r2SCAN+rVV10 with PBEsol's Born charges and ε∞ gives rock-salt MgO ((111) film at +1% biaxial strain, space group R-3m, pseudocubic axes a ≤ b ≤ c, single domain at 0 K and fixed strain) (remark: not checked against measurements; r2SCAN+rVV10 misses the rise in permittivity seen in real (Be,Mg)O films) an isotropic average of the static dielectric tensor of 9.91, a static dielectric constant ε_s normal to the film plane of 9.88, an a-axis static dielectric constant of 9.91, a static relative permittivity along the b axis of 9.91 and a total (ionic + electronic) dielectric constant in the c direction of 9.91.

DFT (PBEsol) gives m-phase ZrO2 (P21/c) with a titanium content of 6.25% of all cations (coherent with the (111) plane of the polar phase at +3% biaxial strain, in its own most stable orientation, one SQS supercell (Zr30Ti2O64)) (remark: not checked against measurements) a mean strain-clamped static permittivity, electronic plus ionic of 24.0, a clamped static out-of-plane κ for a long axis about 55° and a 2-fold axis about 55° to the film normal, the normal lying in the obtuse angle of 24.2, an ε_∞ (mean) of 5.58, a smallest eigenvalue of the static ε_r tensor at zero strain change of 18.6, a middle eigenvalue of the static dielectric tensor at fixed strain of 25.5 and a largest eigenvalue of the static dielectric tensor at fixed strain of 27.9.

DFT-LDA predicts that polar orthorhombic (Pca21) ZrO2 with Y on 6.25% of the cation sites and compensating vacancies on 1.56% of the O sites ((001) growth plane, -3% biaxial strain, disorder represented by a single quasi-random Zr30Y2O63 supercell) (remark: not checked against measurements) has a mean strain-clamped static permittivity, electronic plus ionic of 24.5, a static dielectric constant normal to the film at fixed strain of 30.1, an ε_∞ (mean) of 5.42, a clamped static relative permittivity along a (long axis) of 19.5, a static dielectric constant along b at fixed strain of 23.9 and a static dielectric tensor component ε_33 at fixed strain, with 3 along the polar axis c of 30.1.

r2SCAN meta-GGA predicts that HfO2 in the monoclinic P21/c phase with cation-site fractions of 12.5% La and 6.25% Ge and a compensating O-site vacancy fraction of 3.12% (σ = 0, single SQS configuration, Hf26La4Ge2O62) (remark: the monoclinic phase is strongly distorted) has a mean strain-clamped static permittivity, electronic plus ionic of 20.0, a smallest eigenvalue of the static ε_r tensor at zero strain change of 16.5, a middle eigenvalue of the static dielectric tensor at fixed strain of 20.9 and a largest eigenvalue of the static dielectric tensor at fixed strain of 22.6.

r2SCAN meta-GGA predicts that tetragonal (P42/nmc) HfO2 with Gd on 6.25% of the cation sites and compensating vacancies on 1.56% of the O sites (clamped to the polar phase's (111) plane at +1% biaxial strain, in its own lowest orientation, one quasi-random Hf30Gd2O63 cell) (remark: the same calculation in r2SCAN+rVV10 missed its lab check; the tetragonal cell is distorted, and is tetragonal only on average) has a mean strain-clamped static permittivity, electronic plus ionic of 30.2, a clamped static out-of-plane κ for a fourfold axis about 55° to the film normal of 28.3, a smallest eigenvalue of the static ε_r tensor at zero strain change of 19.6, a middle eigenvalue of the static dielectric tensor at fixed strain of 32.8 and a largest eigenvalue of the static dielectric tensor at fixed strain of 38.0.

DFT-LDA predicts that Ga-doped monoclinic Hf0.5Zr0.5O2 (P21/c) with Ga on 6.25% of cation sites and charge-compensating vacancies on 1.56% of O sites (coherent with the (001) plane of the polar phase at -1% biaxial strain, in its own most stable orientation, one SQS supercell (Hf15Zr15Ga2O63)) (remark: not checked against measurements) has a mean strain-clamped static permittivity, electronic plus ionic of 18.1, a strain-clamped static relative permittivity normal to the film, longest cell axis out of plane and unique twofold axis in plane of 15.6, an ε_∞ (mean) of 5.11, a smallest eigenvalue of the static ε_r tensor at zero strain change of 15.2, a middle eigenvalue of the static dielectric tensor at fixed strain of 19.2 and a largest eigenvalue of the static dielectric tensor at fixed strain of 20.0.

DFT-LDA predicts that P21/c Hf0.5Zr0.5O2 with 9.38% of the cations replaced by Al and 9.38% by P (σ = 0, single SQS configuration, Hf13Zr13Al3P3O64) has a mean strain-clamped static permittivity, electronic plus ionic of 18.0, a smallest eigenvalue of the static ε_r tensor at zero strain change of 15.6, a middle eigenvalue of the static dielectric tensor at fixed strain of 18.4 and a largest eigenvalue of the static dielectric tensor at fixed strain of 20.0.

DFT-LDA gives Ruddlesden-Popper Sr3Ti2O7 with 1 K for Sr and 1 Ta for Ti in 2 formula units (lowest arrangement found, stress-free, space group C2, the ideal Ruddlesden-Popper cell's axes a ≤ b, single domain at 0 K and fixed strain) (remark: the same calculation in r2SCAN+rVV10 missed its lab check; the cell is polar, so this may be a frozen ferroelectric's response; its symmetry isn't settled) an isotropic average of the static dielectric tensor of 87.3, an a-axis static dielectric constant of 116, a static relative permittivity along the b axis of 125 and a total (ionic + electronic) dielectric constant in the c direction of 20.8.